Simulation summary

compound; symmetry; case; method; remark; result
initially bare Au(100), after adsorbing 0.7 Br per nm²; -; 1.34 nm² cell; rev-vdW-DF2//r2SCAN+rVV10; r2SCAN+rVV10 missed its lab check on level shifts; "work function 5.44 eV; change in work function from the unmodified surface 0.13 eV"
β-Ga2O3; C2/m; Cr on Ga's site, charge 0, spin 3/2, on the Ga site with 6 O at a mean 2.00 Å, about Cs symmetry, nucleus: Cr with 6 O at 1.96 to 2.04 Å, part of the defect and with the most spin; DD-PBE0 on HSE06 geometries; "transition-metal guests' couplings missed their lab check; the orbital term is left out, and may be large"; "isotropic ⁵³Cr hyperfine coupling a 30.7 MHz; axial ⁵³Cr hyperfine coupling b (A∥ = a + 2b) -0.86 MHz"
gaseous ReCl; -; name: rhenium monochloride; binary-encounter-Bethe (BEB) theory on Hartree-Fock orbitals with an ωB97M-V threshold; "not checked against measurements; its ionization threshold is unsure; Hartree-Fock's electronic state may differ from DFT's; a ground state's spin is unsure"; "electron-impact ionization rate coefficient (Maxwellian electrons, kT = 2 eV) 4.8e-16 m³/s; electron-impact ionization rate coefficient (Maxwellian electrons, kT = 3 eV) 3e-15 m³/s; electron-impact ionization rate coefficient (Maxwellian electrons, kT = 5 eV) 1.6e-14 m³/s; electron-impact ionization rate coefficient (Maxwellian electrons, kT = 10 eV) 7e-14 m³/s"
free-standing (210)-cut slab of Pbca TiO₂ (brookite) containing 6 layers of metal atoms; -; orientation given in the axes of a 9.2 × 5.4 × 5.1 Å cell, both faces clean; r2SCAN+rVV10; "not checked against measurements; the k-mesh can miss a band edge"; "ionisation energy (mean of both faces) 7.51 eV; electron affinity (mean of both faces) 4.88 eV; calculated band gap (counting any surface states) 2.63 eV"
amorphous gallium zinc oxide with an atomic Ga:Zn ratio of 1:2; -; "Ga atom (neighbours O at 1.79, 1.82 and 1.86 Å; nearest metal Zn at 3.16 Å; 1.85 Å from the defect) with the most spin in its sphere at an O vacancy (charge +1; the missing O was bonded to 1 Ga and 2 Zn; nearest metals Ga at 1.9 Å, Zn at 2.2 Å, Zn at 2.3 Å, Zn at 3.3 Å and Zn at 3.4 Å)"; HSE06 on r2SCAN geometries; "not checked against measurements; a learned potential made the glass; this method's Ga and In couplings were 30 to 70% too small in two measured radicals; the isotropic part lacks core polarization; this form is never the stable one in HSE06"; "isotropic ⁶⁹Ga hyperfine coupling 1414 MHz; principal ⁶⁹Ga hyperfine value (smallest in size) 1350 MHz; principal ⁶⁹Ga hyperfine value (middle in size) 1352 MHz; principal ⁶⁹Ga hyperfine value (largest in size) 1541 MHz"
half-Heusler MgPtSb; F4̄3m, cubic; (110) single crystal, transport along [11̄0], fully diffuse surface scattering (p = 0); r2SCAN + a Boltzmann size-effect model; "not checked against measurements; its bulk resistivity comes from a calculation that missed its lab check"; "square-wire resistivity at 295 K (5 nm wide) 36.1 μΩ cm; square-wire resistivity at 295 K (10 nm wide) 23.4 μΩ cm; square-wire resistivity at 295 K (20 nm wide) 17.0 μΩ cm"
CH₃NC(CH₃)NCH₂(ads) on Ir(111); -; -; optB88-vdW//rev-vdW-DF2; the same calculation in rev-vdW-DF2 missed its lab check; "adsorption energy (negative if bound) -3.23 eV; formation energy (against CH4(g), NH3(g) and H2(g)) 2.80 eV"
gaseous Ti(iBu)4; -; -; PBE0-D3(BJ); -; "Ti-C distance (centre to ligand) 2.074 Å; intrinsic atomic orbital charge on the central Ti 1.38 e; Bader charge on the central Ti 1.92 e"
gas-phase dissociation P(OEt)3⁺ → P(OEt)2⁺ + OEt; -; -; ωB97M-V//ωB97X-D3(BJ); "not checked against measurements; a structure keeps a stray imaginary mode"; dissociation energy at 0 K 2.18 eV
hydroxylated monoclinic ZrO2(-111), with 4.5 bridging OH per nm², carrying the product of Mo(CO)6 → Mo(CO)5* + CO; -; H2 adsorbed, surface cell area 1.33 nm²; transition-state theory on r2SCAN+rVV10; not checked against measurements; log10 of the rate constant of molecular desorption in s⁻¹ (150 °C) 12.8
Si-Si scission by F⁻(aq) (Si model cluster: SiH₂(OH)-Si(SiH₃)₃); -; with 3 extra explicit water molecules and 1 M etchant, via an associative route; PBE0-D3(BJ)/SMD//B3LYP-D4; "this method missed its lab check; B3LYP-D4 and ωB97M-V disagree, so the saddle may be misplaced"; "Gibbs energy barrier at 25 °C (largest rise from the reactants or any minimum reached first) 49.4 kJ/mol; log10 of the Eyring rate per bond in s⁻¹ (25 °C, 1 mol/L of etchant) 4.1"
Cu₂O(100) slab with 5.6 bridge-bonded OH per nm² (native Cu oxide model); -; bis(cyclopentadienyl)ruthenium adsorbed, 1.43 nm² supercell, gas pressure 10 Pa; transition-state theory on rev-vdW-DF2//r2SCAN+rVV10; not checked against measurements; log10 of the equilibrium fractional coverage by the intact molecule, ignoring reactions (250 °C) -6.8
NH₃ on Mo(110) precovered with 1.1 ethylbenzene molecules per nm²; -; 1.75 nm² cell, PhEt: ethylbenzene; r2SCAN+rVV10//rev-vdW-DF2; the same calculation in rev-vdW-DF2 missed its lab check on clean surfaces; adsorption energy (negative if bound) -1.10 eV
reaction of [RuO(OH)₄] with H₂O₂ in water to give [RuO(O₂)(OH)₂(H₂O)] and H₂O; -; ligand, in any protonation state: peroxide; ωB97M-V/SMD//B3LYP-D4 with 12 explicit outer waters; "not checked against measurements, and ωB97M-V/SMD's mean absolute error on binding constants is 1.8 log units; a structure keeps a stray imaginary mode; a ligand is largely a radical, so the oxidation state is only formal"; "log10 of the equilibrium constant at 25 °C 11.1; standard Gibbs energy of reaction at 25 °C -63.2 kJ/mol"
amorphous Si3N4 with 4.3 NH2 and 4.3 NH per nm²; -; "reaction [C5H9O2]* + Ru(tmm)(CO)3 → [C5H9O2]Ru(tmm)(CO)2* + CO (Ru(tmm)(CO)3 = tricarbonyl(trimethylenemethane)ruthenium) at a full inhibitor layer of pivalic acid (bound by tBuCOOH + NH2* → C5H9O2* + NH3; 3.4 per nm²), 1.16 nm² cell, gas at 10 Pa"; transition-state theory on r2SCAN+rVV10; "not checked against measurements; a higher saddle may lie on the way; an unconfirmed saddle; its edge-sharing tetrahedra may be unusually reactive; one patch of a glass that a learned potential made; the slab has a lower form; with estimated vibrations"; log10 of the prefactor of the reaction from the adsorbed state in s⁻¹ (250 °C) 13.5
adsorbed layer of fluorine atoms on the Si termination of hexagonal-phase MoSi₂(101̄1); -; supercell area of 1.07 nm²; RPBE//rev-vdW-DF2; not checked against measurements; mean formation energy per adsorbate (0.9 per nm², against F2(g)) -3.68 eV
amorphous In-Ga-Zn oxide (In:Ga:Zn = 4:2:3); -; "H atom (neighbours In at 1.85 Å (which has 5 O), In at 2.23 Å (5 O); nearest O at 2.62 and 2.67 Å) at an O vacancy holding two H (charge 0; as two H on metals; the missing O was bonded to 4 In; nearest metals In at 2.1 Å, In at 2.2 Å, In at 2.6 Å, In at 2.6 Å and In at 3.3 Å)"; LAK on r2SCAN geometries; "such values missed their lab check, which had only other elements; a learned potential made the glass"; "quadrupole coupling C_Q of ²H 0.036 MHz; field-gradient asymmetry η 0.19"
monolayer MoS2 on a polar monolayer of α-In2Se3-type Al2Se3; -; 2×2 on √3×√3 cells, rotated by 30°, the polar layer strained to fit, as the polar layer's dipole switches from away from MoS2 to toward it; rev-vdW-DF2; not checked against measurements; "change in energy 0.33 meV/Å²; change in the electrostatic potential step (vacuum above minus below) 3.554 V; change in the conduction band offset (MoS2's edge minus the polar layer's) -2.010 eV; change in the mean electrostatic potential at MoS2's atoms relative to the polar layer's 1.752 V"
one extra H2O molecule (intact or dissociated into two OH groups) in low-density a-InGaZnO₄ (4.75 g/cm³); -; at a site beside a void where it rests at charge 0 as two hydroxyls, with O bonded to Ga at 1.84 Å, In at 2.45 Å, and O bonded to Zn at 1.92 Å, In at 2.25 Å, Fermi level at the conduction band minimum, against water vapour; DFT-HSE06; "a learned potential made the glass; not checked against measurements, and a related check on crystals missed; without dispersion; one site in one model"; formation energy (charge 0) -1.39 eV
Ti(CH₂)Cl₃* dissociation into TiCl₃* and CH₂* on the N/Ti-terminated TiN(100) surface; -; -; harmonic transition-state theory on rev-vdW-DF2; "this method missed its lab check on barriers; an earlier saddle may be higher"; "log10 of the forward rate constant in s⁻¹ (200 °C) -7.6; log10 of the forward rate constant in s⁻¹ (300 °C) -4.0; log10 of the forward rate constant in s⁻¹ (400 °C) -1.5; log10 of the backward rate constant in s⁻¹ (300 °C, per site at unit coverages) 8.5"
Zn-doped tetragonal (P42/nmc) ZrO₂ with Zn on 3.12% of cation sites and compensating vacancies on 1.56% of O sites; -; εxx = εyy = -2% referred to the polar phase's (111) plane, this phase's own lowest-energy orientation, one SQS realization, Zr₃₁ZnO₆₃; r2SCAN+rVV10; -; "mean Bader charge of Zn 1.36 e; mean Bader charge of Zr 2.69 e; mean Bader charge of O -1.35 e"
Ge; Fd3̄m, cubic; Ge-site N at the (111) ESF, q = 0, including its carrier, as in heavily doped material; PBEsol on rescaled r2SCAN geometries (VASP); not checked against measurements; "segregation energy (on the site nearest the fault plane, negative if bound) -0.027 eV; segregation energy (on the lowest site near the fault, negative if bound) -0.050 eV"
the gas-phase dissociative ionization e⁻ + Ni(CO)2(N2) → Ni(CO)2⁺ + N2 + 2 e⁻; -; -; B2GP-PLYP-D3(BJ)//ωB97X-D3(BJ); "not checked against measurements; the double hybrid and the other functionals disagree"; thermochemical threshold energy at 0 K 9.91 eV
cubic In₂O₃; -; F_{O}-Mg_{In} pair, charge 0, on the In site with 6 O at 2.18 Å, atom: O with 1 Mg at 2.06 Å and 3 In at 2.11 to 2.21 Å, 2.1 Å from the defect; DFT-r2SCAN; -; "Bader charge of O (ground state) -1.34 e; change in the Bader charge of O (from the perfect crystal) -0.05 e"
reaction CH3OH* → CH3* + OH* on Ru(0001) precovered with 1.9 (EtCp) per nm²; -; supercell area of 1.59 nm²; harmonic transition-state theory on RPBE//rev-vdW-DF2; a structure isn't fully relaxed; "log10 of the forward rate constant in s⁻¹ (200 °C) -4.9; log10 of the forward rate constant in s⁻¹ (300 °C) -1.7; log10 of the forward rate constant in s⁻¹ (400 °C) 0.6; log10 of the backward rate constant in s⁻¹ (300 °C, per site at unit coverages) -2.0; log10 of the reaction probability per collision from the gas (300 °C, if the layer doesn't block it) -17.5"
Σ9 (221) symmetric tilt grain boundary about the [11̄0] axis in CsCl-type NiAl with Cu in place of Ni; -; segregant areal density 4.06 nm^-2; DFT-r2SCAN; a lower structure may exist; "shortest Cu-Ni distance 2.39 Å; shortest Cu-Al distance 2.41 Å; Bader charge of the Cu solute -1.28 e; expansion normal to the boundary, relative to the clean one 0.04 Å"
isolated neutral Al–Bi atom pair; -; lowest state found, repulsive part of V(R), classical collision of moving Al with stationary Bi, lab-frame projectile energy; scalar-relativistic r2SCAN; not checked against measurements; "nuclear stopping cross section (at 113 eV) 96.7 eV Å²; nuclear stopping cross section (at 339 eV) 178 eV Å²; nuclear stopping cross section (at 1129 eV) 312 eV Å²; nuclear stopping cross section (at 3387 eV) 464 eV Å²"
gas-phase ion-pair formation e⁻ + PCl2(OEt) → PCl(OEt)⁺ + Cl⁻ + e⁻; -; -; CCSD(T)//ωB97X-D3(BJ); not checked against measurements; thermochemical threshold energy at 0 K 7.34 eV
Ni 6-mer on monolayer hexagonal BN; -; lowest-energy flat-lying configuration; r2SCAN+rVV10; the flat form isn't level; "shortest Ni-Ni distance within the cluster 2.20 Å; shortest distance to a surface N atom 2.07 Å; net Bader charge on the cluster 0.17 e; net Hirshfeld spin moment on the cluster 6.1 μB; adhesion energy against the free cluster frozen in this shape (positive if bound) 2.13 eV"
Ni₂Zn₃Ge; Fd3̄m, cubic; r2SCAN-optimized geometry; PBEsol + Boltzmann transport with a constant relaxation time; the same calculation in r2SCAN missed its lab check on Hall coefficients for a constant mean free path; ordinary weak-field Hall coefficient at 295 K (negative if electron-like) 2.29 ×10⁻¹⁰ m³/C
zinc-blende InP; -; Te_{P} center, defects of charge +1 at 1 × 10²⁰ cm⁻³, no scattering by free electrons or holes; HSE06 (partly with r2SCAN force constants) + T-matrix and Boltzmann transport; "the same calculation in r2SCAN missed its lab check on dopants that give free carriers; the defect's scattering is probably a little low"; "mean phonon-defect scattering rate (0.5 THz) 0.045 ns⁻¹; mean phonon-defect scattering rate (1 THz) 1.6 ns⁻¹; mean phonon-defect scattering rate (1.5 THz) 57 ns⁻¹; mean phonon-defect scattering rate (2 THz) 41 ns⁻¹; mean phonon-defect scattering rate (3 THz) 19 ns⁻¹"
decomposition of surface-bound CH₂OH to surface-bound CH₂ and OH on silicon-terminated Mo₅Si₃(110); -; -; harmonic transition-state theory on optB88-vdW//rev-vdW-DF2; the same calculation in rev-vdW-DF2 missed its lab check on barriers; "log10 of the forward rate constant in s⁻¹ (200 °C) 8.4; log10 of the forward rate constant in s⁻¹ (300 °C) 9.2; log10 of the forward rate constant in s⁻¹ (400 °C) 9.7; log10 of the backward rate constant in s⁻¹ (300 °C, per site at unit coverages) -2.4"